Simulation summary

Q: What does HSE06 hybrid DFT give for HfZr2TiO8 in C222?
A: The calculated electronic band gap is 4.7 eV.

Q: What does HSE06 hybrid DFT give for a (11-20) slab of Al2NP in R3m (8.7-Å-thick slab)?
A: The calculated electronic band gap is 1.5 eV.